* KErP₄O₁₂ (P2₁, #4): r2SCAN 3p orbital population per K atom (occupied states) 6.0, potassium 3p band centre (filled states only, valence band top at zero) -10.79 eV, 5d orbital population per Er atom (occupied states) 1.1, erbium 5d band centre (filled states only, valence band top at zero) -3.81 eV, 3p orbital population per P atom (occupied states) 1.1, phosphorus 3p band centre (filled states only, valence band top at zero) -5.78 eV
* C4H4O5N (P-1): r²SCAN+rVV10 2p orbital population per N atom (occupied states) 3.4, nitrogen 2p band centre (filled states only, valence band top at zero) -3.77 eV
* SrPdSb (P-6m2, #187): r²SCAN+rVV10 4d orbital population per Pd atom (occupied states) 9.5, centroid of the occupied Pd 4d PDOS (EF = 0) -2.77 eV, 5s orbital population per Sb atom (occupied states) 1.7, centroid of the occupied Sb 5s PDOS (EF = 0) -9.34 eV, 5p orbital population per Sb atom (occupied states) 4.1, centroid of the occupied Sb 5p PDOS (EF = 0) -2.35 eV
* Ca₂NH (Fd-3m, #227): r2SCAN 2p orbital population per N atom (occupied states) 4.9, nitrogen 2p band centre (filled states only, valence band top at zero) -0.50 eV, 1s orbital population per H atom (occupied states) 1.6, hydrogen 1s band centre (filled states only, valence band top at zero) -3.28 eV
* Sr₂MgPt₃Ge₄ (P-4m2, #115): r2SCAN 5d orbital population per Pt atom (occupied states) 9.1, centroid of the occupied Pt 5d PDOS (EF = 0) -3.64 eV, 4s orbital population per Ge atom (occupied states) 1.6, centroid of the occupied Ge 4s PDOS (EF = 0) -8.76 eV, 4p orbital population per Ge atom (occupied states) 3.2, centroid of the occupied Ge 4p PDOS (EF = 0) -3.08 eV
* AcAlF₆ (R-3m, #166): r2SCAN 2p orbital population per F atom (occupied states) 5.6, fluorine 2p band centre (filled states only, valence band top at zero) -2.04 eV
* KPaNb2O8 (P-3m1): r2SCAN 3p orbital population per K atom (occupied states) 6.0, potassium 3p band centre (filled states only, valence band top at zero) -11.07 eV, 6d orbital population per Pa atom (occupied states) 1.6, protactinium 6d band centre (filled states only, valence band top at zero) -2.85 eV, 5f orbital population per Pa atom (occupied states) 1.5, protactinium 5f band centre (filled states only, valence band top at zero) -1.79 eV
* Ag₃RhBr₂F₆ (C2/m, #12): r2SCAN 2p orbital population per F atom (occupied states) 5.6, centroid of the occupied F 2p PDOS (EF = 0) -4.15 eV
* La₄P₃S (Cmmm, #65): r²SCAN+rVV10 5d orbital population per La atom (occupied states) 1.9, 4f orbital population per La atom (occupied states) 0.2, centroid of the occupied La 4f PDOS (EF = 0) -2.22 eV, 3p orbital population per P atom (occupied states) 3.8, centroid of the occupied P 3p PDOS (EF = 0) -2.35 eV, 3p orbital population per S atom (occupied states) 4.6
* La12SnSi6 (Im-3): r2SCAN 5d orbital population per La atom (occupied states) 2.2, centroid of the occupied La 5d PDOS (EF = 0) -1.59 eV, 4f orbital population per La atom (occupied states) 0.1, centroid of the occupied La 4f PDOS (EF = 0) -1.47 eV, 5s orbital population per Sn atom (occupied states) 1.4, centroid of the occupied Sn 5s PDOS (EF = 0) -7.15 eV
* CuPd₂Te₂ (Ibam, #72): r2SCAN 5p orbital population per Te atom (occupied states) 4.2, centroid of the occupied Te 5p PDOS (EF = 0) -4.11 eV
* Au₃GaSn₂ (I4/mmm, #139): r2SCAN 5d orbital population per Au atom (occupied states) 9.6, centroid of the occupied Au 5d PDOS (EF = 0) -4.90 eV, 4s orbital population per Ga atom (occupied states) 1.6, centroid of the occupied Ga 4s PDOS (EF = 0) -5.78 eV, 4p orbital population per Ga atom (occupied states) 1.9, centroid of the occupied Ga 4p PDOS (EF = 0) -3.75 eV
* Mn₂Pd₄GaSb (R-3m, #166): r2SCAN 4p orbital population per Ga atom (occupied states) 2.5, centroid of the occupied Ga 4p PDOS (EF = 0) -3.73 eV, 5s orbital population per Sb atom (occupied states) 1.6, centroid of the occupied Sb 5s PDOS (EF = 0) -10.39 eV, 5p orbital population per Sb atom (occupied states) 3.7, centroid of the occupied Sb 5p PDOS (EF = 0) -4.37 eV
* Y₈BTe₄S₃ (R-3m, #166): r²SCAN+rVV10 4d orbital population per Y atom (occupied states) 2.1, 2p orbital population per B atom (occupied states) 2.7, centroid of the occupied B 2p PDOS (EF = 0) -1.52 eV, 5s orbital population per Te atom (occupied states) 1.6, centroid of the occupied Te 5s PDOS (EF = 0) -12.34 eV, 5p orbital population per Te atom (occupied states) 4.6
* La2NiAuN (P4/mmm): r2SCAN 5d orbital population per Au atom (occupied states) 9.5, centroid of the occupied Au 5d PDOS (EF = 0) -5.09 eV, 2p orbital population per N atom (occupied states) 4.1, centroid of the occupied N 2p PDOS (EF = 0) -4.10 eV
* NaTa₃O₈ (Ibam, #72): r2SCAN 5d orbital population per Ta atom (occupied states) 2.3, tantalum 5d band centre (filled states only, valence band top at zero) -3.87 eV, 2p orbital population per O atom (occupied states) 4.9, oxygen 2p band centre (filled states only, valence band top at zero) -2.53 eV
* Sc2ZrNiIr2Al3 (Amm2): r2SCAN 5d orbital population per Ir atom (occupied states) 8.1, centroid of the occupied Ir 5d PDOS (EF = 0) -3.03 eV, 3p orbital population per Al atom (occupied states) 2.3, centroid of the occupied Al 3p PDOS (EF = 0) -3.21 eV
* Pr(HF)(BF4)2F (P21/m): r2SCAN 5d orbital population per Pr atom (occupied states) 0.9, praseodymium 5d band centre (filled states only, valence band top at zero) -2.77 eV, 2p orbital population per B atom (occupied states) 0.8, boron 2p band centre (filled states only, valence band top at zero) -4.63 eV, 1s orbital population per H atom (occupied states) 0.3, hydrogen 1s band centre (filled states only, valence band top at zero) -5.86 eV
* CrSbO₄ (Cmmm, #65): r²SCAN+U 3d orbital population per Cr atom (occupied states) 4.0, chromium 3d band centre (filled states only, valence band top at zero) -2.47 eV, 5s orbital population per Sb atom (occupied states) 0.7, antimony 5s band centre (filled states only, valence band top at zero) -9.44 eV, 5p orbital population per Sb atom (occupied states) 1.1, antimony 5p band centre (filled states only, valence band top at zero) -6.07 eV
* La₂Cu₅Zn₁₂ (R-3m, #166): r2SCAN 5d orbital population per La atom (occupied states) 3.2, centroid of the occupied La 5d PDOS (EF = 0) -2.04 eV, 4f orbital population per La atom (occupied states) 0.2, centroid of the occupied La 4f PDOS (EF = 0) -1.80 eV, 3d orbital population per Cu atom (occupied states) 9.8, centroid of the occupied Cu 3d PDOS (EF = 0) -3.15 eV
* HgTl₂Te (R-3m, #166): r²SCAN+rVV10 5d orbital population per Hg atom (occupied states) 9.9, mercury 5d band centre (filled states only, valence band top at zero) -7.20 eV, 6s orbital population per Tl atom (occupied states) 1.9, thallium 6s band centre (filled states only, valence band top at zero) -5.57 eV, 6p orbital population per Tl atom (occupied states) 1.4, 5s orbital population per Te atom (occupied states) 1.7
* C₁₃H₈BrI₂NO (P-1, #2): r²SCAN+rVV10 2p orbital population per C atom (occupied states) 2.6, carbon 2p band centre (filled states only, valence band top at zero) -5.16 eV, 1s orbital population per H atom (occupied states) 0.6, hydrogen 1s band centre (filled states only, valence band top at zero) -6.39 eV, 2p orbital population per O atom (occupied states) 4.6, oxygen 2p band centre (filled states only, valence band top at zero) -5.10 eV
* FeN (F-43m): r2SCAN 3d orbital population per Fe atom (occupied states) 6.1, iron 3d band centre (filled states only, valence band top at zero) -3.96 eV, 2p orbital population per N atom (occupied states) 4.4, nitrogen 2p band centre (filled states only, valence band top at zero) -4.27 eV
* MoPt2-type CrNi₂: r2SCAN 3d orbital population per Cr atom (occupied states) 5.1, centroid of the occupied Cr 3d PDOS (EF = 0) -2.33 eV, 3d orbital population per Ni atom (occupied states) 8.8, centroid of the occupied Ni 3d PDOS (EF = 0) -2.11 eV